First-principles data

Calculations on aqueous [Hf(C2H3O2)2(OH)4]²⁻ (distorted pentagonal bipyramidal, singlet, ligand bound by 3 carboxyl O; ligand, in any protonation state: acetate) with ωB97M-V/SMD//B3LYP-D4 with no outer waters yield an IAO-derived charge on the hafnium atom of 1.63 e, a mean intrinsic atomic orbital charge per acetate ligand of -0.68 e, an average IAO charge per hydroxide ligand of -0.57 e and an intrinsic atomic orbital (IAO) charge of the most positive hydrogen of 0.378 e.